Calculations on B2 NiAl (Pm-3m) (+1.5% biaxial strain in the (001) plane, other dimensions held) with GGA-PBE yield a calculated E_g of 0.0 eV. In the lab, unstrained NiAl (CsCl structure, Pm-3m) shows a band gap of 0 eV (metallic, no gap).